Calculated properties

Task: estimate the r2SCAN result for WSi2 (tungsten disilicide) [I4/mmm] (C11b structure, under a constant hydrostatic pressure of 4 GPa, in tension along [100], other stresses relaxed, stress and strain counted from the hydrostatic state).
Answer: spacing of the Si-Si neighbours stretched most by the load at 12.5% strain in tension 2.712 Å

Q: What does r2SCAN give for MoSi2 (molybdenum disilicide) [I4/mmm] (C11b structure, in biaxial tension in (001), equal strains in the plane, free along its normal)?
A: The length of the most stretched Si–Si bond at 10% biaxial strain is 2.819 Å, the length of the most stretched Si–Si bond at 12% biaxial strain is 2.859 Å, the length of the most stretched Si–Si bond at 14% biaxial strain is 2.899 Å, the length of the most stretched Si–Si bond at 16% biaxial strain is 2.939 Å and the length of the most stretched Si–Si bond at 18% biaxial strain is 2.978 Å.

Task: estimate the r2SCAN result for Si (silicon) [Fd-3m] (under a constant hydrostatic tension of 2 GPa, in tension along [111], other stresses relaxed, stress and strain counted from the hydrostatic state).
Answer: spacing of the Si-Si neighbours stretched most by the load at 0% strain in tension 2.373 Å, spacing of the Si-Si neighbours stretched most by the load at 1% strain in tension 2.388 Å, spacing of the Si-Si neighbours stretched most by the load at 2.5% strain in tension 2.413 Å, spacing of the Si-Si neighbours stretched most by the load at 5% strain in tension 2.458 Å, spacing of the Si-Si neighbours stretched most by the load at 7.5% strain in tension 2.510 Å and spacing of the Si-Si neighbours stretched most by the load at 10% strain in tension 2.566 Å

Q: What does r2SCAN give for TiSi2 [Fddd] (C54 structure, axes b < a < c, in compression along [010], other stresses relaxed)?
A: The interatomic distance of the Si-Si neighbours stretched most by the load at 10% strain in compression is 2.738 Å and the interatomic distance of the Si-Si neighbours stretched most by the load at 12% strain in compression is 2.781 Å.

Task: estimate the r2SCAN result for CoSi2 [Fm-3m] (fluorite-type structure, in tension along [100], other stresses relaxed) (remark: run without spin, though a magnetic state lies lower at the highest stress; past the first instability in r2SCAN).
Answer: spacing of the Si-Si neighbours stretched most by the load at 45% strain in tension 3.852 Å, spacing of the Si-Si neighbours stretched most by the load at 47.5% strain in tension 3.918 Å, spacing of the Si-Si neighbours stretched most by the load at 50% strain in tension 3.985 Å, spacing of the Si-Si neighbours stretched most by the load at 52.5% strain in tension 4.051 Å, spacing of the Si-Si neighbours stretched most by the load at 55% strain in tension 4.117 Å and spacing of the Si-Si neighbours stretched most by the load at 57.5% strain in tension 4.184 Å